First-principles data

Compound & Symmetry & System & Functional & Remark & Isotropic component of the ¹⁷⁷Hf hyperfine tensor [MHz] & Dipolar ¹⁷⁷Hf hyperfine coupling constant T (A∥ = a$_{iso}$ + 2T) [MHz] \\
\hline
HfO2 & Pca21 & Al on Hf's site next to F on O's site, charge -1, spin 1/2, on the O site with 3 Hf at a mean 2.10 Å, about C1 symmetry, nucleus: Hf with 7 O at 2.04 to 2.27 Å, 5.94 Å from the atom with the most spin & r²SCAN on HSE06 geometries & hardly checked against measurements for such a metal; this charge is never the stable one; the electron may be partly the host's own; the orbital term is left out, and may be large; the isotropic part lacks core polarization & 13.1 & 0.35 \\
ZrHfO$_{4}$ & Pc & H–Sc complex (H$_\text{i}$–Sc$_\text{Hf}$), polar orthorhombic phase, Hf and Zr in alternate (001) planes, charge -1, spin 1/2, about C1 symmetry, nucleus: Hf with 7 O at 2.04 to 2.28 Å and 1 H at 2.42 Å, 3.36 Å from the atom with the most spin & DD-PBE0 on HSE06 geometries & hardly checked against measurements for such a metal; this charge is never the stable one; the isotropic part lacks core polarization & -9.80 & 1.39 \\
HfSiO4 & I41/amd & Co on Hf's site, charge -1, spin 2, about C2v symmetry, nucleus: Hf with 8 O at 2.10 to 2.28 Å, 3.49 Å from the atom with the most spin, mean of 2 alike & r²SCAN on HSE06 geometries & hardly checked against measurements for such a metal; the isotropic part lacks core polarization & -1.49 & -0.08 \\